- CaB<sub>2</sub>C<sub>6</sub>(001) (Cmmm, orthorhombic): r2SCAN workfunction 2.64 eV
- NaErF4 (I41/amd): PBE0 high-frequency relative permittivity 2.10, frequency of the softest optical mode at the Brillouin-zone center -33 1/cm, top of the phonon spectrum at Γ with the LO–TO correction applied 476 1/cm